Computed values

Task: estimate the SevenNet-0 (machine-learned potential) result for a (010) slab of CdZn3O4 (Cm, No. 8) (8.3 Å film).
Answer: surface energy 0.72 J/m²